Task: estimate the DFT (LDA) result for Mg2Zn (No. 225).
Answer: volume 20.9 Å³/atom